DFT results

HgBa<sub>2</sub>CoO<sub>4</sub> (P4/mmm, no. 123) | GGA-PBEsol | volumetric mass density: 7.107 g/cm3 | mean nearest-neighbour distance: 2.148 Å | lattice constant a: 3.756 Å | c-axis length: 9.907 Å | average Co-site bond length (4 nearest neighbors): 1.878 Å
fluorite-type NbH<sub>2</sub> (Fm-3m, no. 225) | GGA-PBE | volumetric mass density: 6.667 g/cm3 | mean nearest-neighbour distance: 1.973 Å | lattice constant a: 4.556 Å | average Nb-site bond length (8 nearest neighbors): 1.973 Å [experimental value: a = 4.566 Å (fcc)]
CdSnO<sub>2</sub> (P4mm, no. 99) | r2SCAN+rVV10 | volumetric mass density: 6.592 g/cm3 | mean nearest-neighbour distance: 2.178 Å | lattice constant a: 3.871 Å | c-axis length: 4.422 Å | average O-site bond length (4 nearest neighbors): 2.192 Å
Sn<sub>4</sub>C<sub>3</sub>Ge (P3m1, no. 156) | rev-vdW-DF2 | volumetric mass density: 6.369 g/cm3 | mean nearest-neighbour distance: 2.259 Å | lattice constant a: 3.715 Å | c-axis length: 12.73 Å | first-shell ⟨d⟩ at the Sn site: 2.241 Å